Q: What does r²SCAN+U give for GdCu2O4 [C2/c]?
A: The shear modulus μ is 67 GPa and the E is 178 GPa.

Task: estimate the DFT-r2SCAN result for MgAl6GeP8 [Pm, No. 6].
Answer: shear modulus μ 45 GPa and E 116 GPa

Q: What does r²SCAN+rVV10 give for Ag3TiTaS6 [P3, No. 143]?
A: The shear modulus μ is 13 GPa and the E is 36 GPa.

Task: estimate the DFT-r2SCAN result for Ca3LaFe8As8 [P222, No. 16].
Answer: shear modulus μ 24 GPa and E 65 GPa

Q: What does DFT-r2SCAN give for La3SnO6 [R-3, No. 148]?
A: The shear modulus μ is 38 GPa and the E is 103 GPa.

Q: What does DFT-r2SCAN give for Cu6SbAsS8 [P-42m, No. 111]?
A: The shear modulus μ is 32 GPa and the E is 86 GPa.

Q: What does DFT-r2SCAN give for Ca3MoO6 [R-3c, No. 167]?
A: The shear modulus μ is 52 GPa and the E is 133 GPa.

Task: estimate the DFT-r2SCAN result for Sr2ThO4 [Pbam, No. 55].
Answer: shear modulus μ 50 GPa and E 128 GPa

Q: What does DFT-r2SCAN give for Bi4Ga5Rh3O18 [P2, No. 3]?
A: The shear modulus μ is 49 GPa and the E is 127 GPa.

Q: What does r²SCAN+rVV10 give for Tl3NbS4 [I-43m, No. 217]?
A: The shear modulus μ is 7 GPa and the E is 19 GPa.

Task: estimate the DFT-r2SCAN result for Hf16AgC12S8 [R-3m, No. 166].
Answer: shear modulus μ 38 GPa and E 99 GPa

Q: What does DFT-r2SCAN give for Li2GeSe3 [Cmc2_1, No. 36]?
A: The shear modulus μ is 13 GPa and the E is 33 GPa.

Task: estimate the DFT-r2SCAN result for GaSnSbO6 [Pnc2, No. 30].
Answer: shear modulus μ 100 GPa and E 260 GPa

Task: estimate the DFT-r2SCAN result for LaHfN2 [R-3m, No. 166].
Answer: shear modulus μ 114 GPa and E 284 GPa

Q: What does DFT-r2SCAN give for TaW2 [P-3m1, No. 164]?
A: The shear modulus μ is 110 GPa and the E is 292 GPa.

Q: What does r²SCAN+rVV10 give for indium monosulfide [P-3m1, No. 164]?
A: The shear modulus μ is 17 GPa and the E is 43 GPa.